DFT results

Task: estimate the r2SCAN+SOC result for a Hf dopant on a Zr site (5-fold site) in triclinic zirconium nitride (Zr4N3) in #2 (1 out of 16).
Answer: density of states within about 0.4 eV of the Fermi level 0.364 states/eV per atom

Task: estimate the BEEF-vdW result for rhombohedral magnesium lanthanum iron oxide (MgLa2FeO6) in #148.
Answer: density of states within about 0.4 eV of the Fermi level 0.331 states/eV per atom, spin polarisation near the Fermi level -99.85 % and largest spin moment on one atom 1.685 μB